Calculated properties

At the GGA-PBEsol level, Ba2CdO3 (space group P-3m1) shows a total (electronic + ionic) dielectric constant of 35.7.

According to GGA-PBEsol, CaP4 (space group P21/c) (remark: doubtful) has a total (electronic + ionic) dielectric constant of 13.3.

At the r²SCAN level, LiLuS2 (space group R-3m) shows a total (electronic + ionic) dielectric constant of 17.5.

At the GGA-PBEsol level, Ga2Al5InN8 (space group Pm) shows a total (electronic + ionic) dielectric constant of 9.6.

At the GGA-PBEsol level, RbIn2TlSe4 (space group P-6m2) (+2% biaxial strain in the (10-10) plane) (remark: doubtful) shows a total (electronic + ionic) dielectric constant of 21.8.

According to GGA-PBEsol, BeZn4SeTe4 (space group Imm2) has a total (electronic + ionic) dielectric constant of 10.8.

According to r²SCAN, chalcopyrite zinc silicon diarsenide (pressurized to 1 GPa) has a total (electronic + ionic) dielectric constant of 12.5.

At the r²SCAN level, CsLiTeBr6 (space group P312) shows a total (electronic + ionic) dielectric constant of 8.8.

At the r²SCAN level, LaGaIn2O6 (space group R-3) shows a total (electronic + ionic) dielectric constant of 14.1.

At the GGA-PBEsol level, Zn2PBr (space group I-42d) ([001] axis strained uniaxially by -0.5%) shows a total (electronic + ionic) dielectric constant of 12.7.

According to r²SCAN, BaB2PbO6 (space group R-3) has a total (electronic + ionic) dielectric constant of 12.6.

At the GGA-PBEsol level, Mg2SnSiAs4 (space group I-4) (remark: doubtful) shows a total (electronic + ionic) dielectric constant of 13.5.

At the r²SCAN level, BeInAlTe4 (space group I-4) shows a total (electronic + ionic) dielectric constant of 10.3.

At the r²SCAN level, MgAl2Se2S2 (space group P2) shows a total (electronic + ionic) dielectric constant of 7.2.

According to r²SCAN, CdZn3S3Se (space group Pmm2) has a total (electronic + ionic) dielectric constant of 9.0.

At the r²SCAN level, Ba4Se3Te (space group I4/mmm) (+1% [110] uniaxial strain, lateral dimensions fixed) shows a total (electronic + ionic) dielectric constant of 13.4.

According to r²SCAN, Mg2ZnCdSe4 (space group Cm) has a total (electronic + ionic) dielectric constant of 8.1.

At the GGA-PBEsol level, RbKBr2F2 (space group Cmcm) (biaxially strained by +3% in the (100) plane, cell otherwise fixed) shows a total (electronic + ionic) dielectric constant of 14.1.

According to GGA-PBEsol, In2SnI4 (space group C2/m) has a total (electronic + ionic) dielectric constant of 21.0.

At the GGA-PBEsol level, tilasite (CaMgAsO4F) shows a total (electronic + ionic) dielectric constant of 11.5.

At the GGA-PBEsol level, Ba5SSe4 (space group Immm) (+0.8% uniaxial strain along [010]) shows a total (electronic + ionic) dielectric constant of 14.5.

According to GGA-PBEsol, ZnAl2SeTe3 (space group P1) ([001] axis strained uniaxially by -1.5%) has a total (electronic + ionic) dielectric constant of 10.7.

According to r2SCAN+D3(BJ), Sr2RuH6 (space group Fm-3m) has a total (electronic + ionic) dielectric constant of 9.6.

At the r2SCAN+D3(BJ)-ATM level, ZnCd2C3N6 (space group C2/m) (biaxially strained by +2% in the (010) plane, cell otherwise fixed) shows a total (electronic + ionic) dielectric constant of 17.7.